First-principles data

According to PBE0-D3(BJ), the gas-phase reaction Se(CF3)2 → Se(CF3) + CF3 has a reactant Se-C distance to the leaving group of 1.967 angstrom, a Wiberg-Mayer bond order to the leaving group (total) of 0.94, a relaxed force constant of the breaking bond of 240 N/m, a net Bader charge on the leaving group in the reactant of -0.17 e and a bond snapping energy (electronic, unrelaxed fragments) of 278 kJ mol⁻¹.

According to PBE0-D3(BJ), the gas-phase reaction Se(iPr)Cl → SeCl + iPr has a reactant Se-C distance to the leaving group of 1.961 angstrom, a Wiberg-Mayer bond order to the leaving group (total) of 0.95, a relaxed force constant of the breaking bond of 216 N/m, a net Bader charge on the leaving group in the reactant of 0.02 e and a bond snapping energy (electronic, unrelaxed fragments) of 294 kJ mol⁻¹.

According to PBE0-D3(BJ), the gas-phase reaction SeH(nPr) → SeH + nPr has a reactant Se-C distance to the leaving group of 1.955 angstrom, a Wiberg-Mayer bond order to the leaving group (total) of 1.00, a relaxed force constant of the breaking bond of 245 N/m, a net Bader charge on the leaving group in the reactant of -0.03 e and a bond snapping energy (electronic, unrelaxed fragments) of 313 kJ mol⁻¹.

According to PBE0-D3(BJ), the gas-phase reaction SeMe2 → SeMe + Me has a reactant Se-C distance to the leaving group of 1.940 angstrom, a Wiberg-Mayer bond order to the leaving group (total) of 1.02, a relaxed force constant of the breaking bond of 267 N/m, a net Bader charge on the leaving group in the reactant of -0.09 e and a bond snapping energy (electronic, unrelaxed fragments) of 316 kJ mol⁻¹.

According to PBE0-D3(BJ), the gas-phase reaction Se(iBu)2 → Se(iBu) + iBu has a reactant Se-C distance to the leaving group of 1.951 angstrom, a Wiberg-Mayer bond order to the leaving group (total) of 0.99, a relaxed force constant of the breaking bond of 248 N/m, a net Bader charge on the leaving group in the reactant of -0.07 e and a bond snapping energy (electronic, unrelaxed fragments) of 311 kJ mol⁻¹.

At the PBE0-D3(BJ) level, the gas-phase reaction SeHEt → SeH + Et shows a reactant Se-C distance to the leaving group of 1.957 angstrom, a Wiberg-Mayer bond order to the leaving group (total) of 1.00, a relaxed force constant of the breaking bond of 242 N/m, a net Bader charge on the leaving group in the reactant of -0.03 e and a bond snapping energy (electronic, unrelaxed fragments) of 310 kJ mol⁻¹.

According to PBE0-D3(BJ), the gas-phase reaction Se(vinyl)2 → Se(vinyl) + vinyl has a reactant Se-C distance to the leaving group of 1.889 angstrom, a Wiberg-Mayer bond order to the leaving group (total) of 1.04, a relaxed force constant of the breaking bond of 296 N/m, a net Bader charge on the leaving group in the reactant of -0.15 e and a bond snapping energy (electronic, unrelaxed fragments) of 328 kJ mol⁻¹.

At the PBE0-D3(BJ) level, the gas-phase reaction SeMePh → SeMe + Ph shows a reactant Se-C distance to the leaving group of 1.901 angstrom, a Wiberg-Mayer bond order to the leaving group (total) of 1.04, a relaxed force constant of the breaking bond of 292 N/m, a net Bader charge on the leaving group in the reactant of -0.19 e and a bond snapping energy (electronic, unrelaxed fragments) of 338 kJ mol⁻¹.